compound, symmetry, method, remark, ΔE_mix vs. Cm Mo2S2SeTe and Cm Zr2S2SeTe [meV per atom]
ZrMoS2SeTe, P1, HSE06+D3(BJ), doubtful: it includes the strain energy of another functional's geometry, 95.48
Zr3MoS4Se2Te2, P1, DFT-LDA, doubtful: it includes the strain energy of another functional's geometry, 61.02